Computed values

The (001) surface of Mg2PdAu8 (space group C2/m) (6.2 Å film) was studied in r2SCAN meta-GGA, where its electronic DOS in a window of about ±0.2 eV centered on the Fermi energy equals 0.337 states/eV per atom.
Within HSE06 hybrid DFT, the (10-10) face of MgPtSc (space group #189) (t_film = 6.1 Å) is found to have an electronic DOS in a window of about ±0.2 eV centered on the Fermi energy of 0.575 states/eV per atom.
Within HSE06 hybrid DFT, the (001) surface of CrRh2Te4 (space group C2/m) (5.9 Å film) is found to have an electronic DOS in a window of about ±0.2 eV centered on the Fermi energy of 0.564 states/eV per atom, a spin polarization around the Fermi energy of 20.97 % and a highest spin moment of any atom of 3.140 Bohr magnetons.
The (110) face of Cu2HfIn (space group #225) (t_film = 4.5 Å) was studied in DFT-LDA, where its electronic DOS in a window of about ±0.2 eV centered on the Fermi energy equals 0.703 states/eV per atom.
Within SOGGA, a nanosheet of GeScTe4 (space group #36) (1-layer) is found to have an electronic DOS in a window of about ±0.2 eV centered on the Fermi energy of 0.416 states/eV per atom.
Within DFT-LDA, the (11-20) surface of MgYAu2Zn2 (space group P-3m1) (6.7 Å film) is found to have an electronic DOS in a window of about ±0.2 eV centered on the Fermi energy of 0.653 states/eV per atom.
Co5Ga4Mg (space group #123) was studied in DFT (PBEsol), where its electronic DOS in a window of about ±0.2 eV centered on the Fermi energy equals 0.401 states/eV per atom, its Voigt–Reuss–Hill shear modulus equals 92.73 GPa, its isotropic Young's modulus in the Voigt–Reuss–Hill (VRH) scheme equals 235.4 GPa, its elastic modulus C11 equals 257.1 GPa, its elastic modulus C12 equals 137.1 GPa and its elastic modulus C13 equals 122.7 GPa.
The (100) face of FePt2Zr5 (space group #55) (t_film = 3.6 Å) was studied in r2SCAN meta-GGA, where its electronic DOS in a window of about ±0.2 eV centered on the Fermi energy equals 0.736 states/eV per atom.
Within HSE06 hybrid DFT, the (100) face of AuCu2S4Si (space group #121) (t_film = 13.4 Å) is found to have an electronic DOS in a window of about ±0.2 eV centered on the Fermi energy of 0.418 states/eV per atom.
PtAuBi2 (space group R-3m) was studied in HLE17, where its electronic DOS in a window of about ±0.2 eV centered on the Fermi energy equals 0.441 states/eV per atom and its ⟨vF⟩ equals 8.915 10⁵ m/s.
Within DFT (PBEsol), the (101) face of La2PdRh2 (space group #127) (t_film = 12.0 Å) is found to have an electronic DOS in a window of about ±0.2 eV centered on the Fermi energy of 0.474 states/eV per atom.
Within optPBE-vdW, the (100) face of CuNi2Ti (space group #59) (t_film = 8.3 Å) is found to have an electronic DOS in a window of about ±0.2 eV centered on the Fermi energy of 0.674 states/eV per atom.
A nanosheet of AsSnTe3 (space group #160) (1-layer) was studied in HSE06 hybrid DFT, where its electronic DOS in a window of about ±0.2 eV centered on the Fermi energy equals 0.430 states/eV per atom.
Within DFT-LDA, MoNi3 (space group P63/mmc) is found to have an electronic DOS in a window of about ±0.2 eV centered on the Fermi energy of 1.060 states/eV per atom.
A (001) film of Pt2NiCu3 (about 11 Å thick (on the ordered crystal's own axes), with Ru for the outermost Cu) was studied in HSE06 hybrid DFT, where its electronic DOS in a window of about ±0.2 eV centered on the Fermi energy equals 0.357 states/eV per atom, its spin polarization around the Fermi energy equals -30.23 % and its highest spin moment of any atom equals 2.299 Bohr magnetons.
Within r2SCAN meta-GGA, the (110) surface of quaternary Heusler MnRhCoSn (space group F-43m) (6.4 Å film) is found to have an electronic DOS in a window of about ±0.2 eV centered on the Fermi energy of 0.514 states/eV per atom, a spin polarization around the Fermi energy of 5.52 % and a highest spin moment of any atom of 4.099 Bohr magnetons.
TaRh2Al (space group I4/mmm) was studied in mBEEF, where its electronic DOS in a window of about ±0.2 eV centered on the Fermi energy equals 0.391 states/eV per atom and its ⟨vF⟩ equals 3.585 10⁵ m/s.
Within HSE06 hybrid DFT, the (11-20) face of ordered LaTe0.75S0.25 (space group #166) (t_film = 8.7 Å) is found to have an electronic DOS in a window of about ±0.2 eV centered on the Fermi energy of 0.526 states/eV per atom.
The (001) surface of Lu5Ir2 (space group C2/c) (7.0 Å film) was studied in HISS, where its electronic DOS in a window of about ±0.2 eV centered on the Fermi energy equals 0.648 states/eV per atom.
Within mBEEF, the (100) face of B2Co2Hf (space group #139) (t_film = 3.4 Å) is found to have an electronic DOS in a window of about ±0.2 eV centered on the Fermi energy of 1.082 states/eV per atom.
Within HISS, the (110) face of AlFe2Si (space group #123) (t_film = 3.9 Å) is found to have an electronic DOS in a window of about ±0.2 eV centered on the Fermi energy of 0.185 states/eV per atom and a highest spin moment of any atom of 2.900 Bohr magnetons.
Within SG4, Ag4AlCu3 (space group #160) is found to have an electronic DOS in a window of about ±0.2 eV centered on the Fermi energy of 0.294 states/eV per atom.
The (10-11) face of Au4Ga2In (space group #166) (t_film = 3.6 Å) was studied in r2SCAN meta-GGA, where its electronic DOS in a window of about ±0.2 eV centered on the Fermi energy equals 0.310 states/eV per atom.
Within DFT-LDA, a (11-20)-oriented film of C2TiV2 (approximately 7 Å thick, indexed in the ordered unit cell, with Mo on the outermost Ti sites) is found to have an electronic DOS in a window of about ±0.2 eV centered on the Fermi energy of 0.775 states/eV per atom, a spin polarization around the Fermi energy of 3.88 % and a highest spin moment of any atom of 0.271 Bohr magnetons.